r²SCAN+D3(BJ) run on 4Ha-niobium diselenide (remark: doubtful) finished: N(E) within ~0.4 eV of EF = 0.705 states/eV per atom